Sr2Bi2O7 (space group Imma, No. 74), start: HSE06 | G0W0@HSE06 with spin-orbit coupling | calculated band gap: 2.3 eV
Fe6BeSi(10-10) surface (space group P-6m2, No. 187) | r2SCAN | surface energy: 2.1 J/m²
Zn2AlAsO6 (space group R3) | r2SCAN+rVV10 | formation energy: -2.0 eV per atom
BiCoGeO5 (space group Pm, No. 6) | r2SCAN+U+rVV10 | net magnetic moment: 0.0 μB per atom
TiMoCo2Ge2 (space group P-4m2, No. 115) | r2SCAN+rVV10 | density: 7.83 g/cm³ | cohesive energy: 5.27 eV/atom
K3Ir2O6F3 (space group R-3c) | r2SCAN | volume: 15 Å³ per atom
Sc2Br3 (space group C2/m, No. 12) | r2SCAN | density: 3.70 g/cm³ | energy above competing phases: -22 meV/atom | cohesive energy: 4.04 eV/atom
InThMo2N5 (space group P-1, No. 2) | r2SCAN | density: 8.63 g/cm³ | energy above competing phases: 142 meV/atom | cohesive energy: 5.56 eV/atom | states at Fermi level: 0.05 per eV per atom
TlFeO2 (space group R-3c, No. 167) | r2SCAN+U | formation energy: -1.4 eV per atom
Bi2CoTe5 (space group P-3m1, No. 164) | r2SCAN+rVV10 | density: 7.79 g/cm³ | energy above competing phases: 108 meV/atom | cohesive energy: 2.96 eV/atom | states at Fermi level: 0.22 per eV per atom
TaBeB (space group P-6m2, No. 187) | r2SCAN | formation energy: -0.7 eV per atom
AlVO4 (space group P3121), (01-12) surface | r2SCAN | ionization potential: 8.2 eV
YMnCo4 (space group F-43m, No. 216) | r2SCAN | largest atomic moment: 3.95 μB | magnetisation: 1.40 T | size of the spin polarisation at Fermi level: 77 % | lead of parallel spins over the best other order: 99 meV per magnetic atom
VCu (space group Cmmm, No. 65) | r2SCAN | density: 7.69 g/cm³ | energy above competing phases: 21 meV/atom | cohesive energy: 4.26 eV/atom | states at Fermi level: 0.81 per eV per atom
Au2IrO3 (space group Pm) | r2SCAN | density: 12.18 g/cm³ | energy above competing phases: 49 meV/atom | cohesive energy: 4.21 eV/atom | states at Fermi level: 0.30 per eV per atom
Pt2O3 (space group Cmc21, No. 36) | r2SCAN | volume: 11 Å³ per atom